Computed values

Formula, Symmetry, System, Functional, Remark, mh* (harmonic average over directions) [m0]
SnOsO, Pmn21, "ε_biax = +2.4% in the (001) plane, all other strains zero", GGA-PBEsol, doubtful: the gap is so narrow that the bands may be inverted, 2.892
BiSbS3, -, freestanding sheet, LDA, -, 1.128
Cd3ZnTe4, Pm, -, r²SCAN, -, 0.269
AlGaLi2O4, C2/m, biaxially strained by +2% in the (001) plane, GGA-PBE, doubtful, 1.281
SiGe5N8, Pm, "ε = +1.5% along [001], all other strain components zero", r²SCAN, doubtful, 4.703
Hf2N2O, Cm, shear strain of +6.75% between the [010] and [100] directions, GGA-PBE, doubtful, 1.140
TaBiCd2O6, R-3, -, GGA-PBE, doubtful, 0.724
hafnia, -, freestanding sheet, WC, -, 1.679